First-principles data

DFT (r2SCAN) gives NaTlOsF6 [P312, #149] a calculated band gap of 0.7 eV.

r²SCAN+rVV10 gives La2YScBi4 [P2/m, #10] an electrons per atom (filled shells, Bi 6s) of 1.6, a band centre from the Fermi level (filled shells, Bi 6s) of -10.55 eV, an electrons per atom (filled shells, Bi 6p) of 3.8 and a band centre from the Fermi level (filled shells, Bi 6p) of -2.05 eV.

r²SCAN shifted to the HSE06 gap gives La2PuO6 [Immm] a refractive index at 589 nm (along a) of 2.68, a refractive index at 589 nm (along b) of 2.65 and a refractive index at 589 nm (along c) of 2.79.

DFT (r2SCAN) predicts that Y2Pd3AgAl4 [P-4m2, #115] has a width of hyperbolic range of 0.00 eV and a mean interband ε2 from 800 to 2500 nm of 35.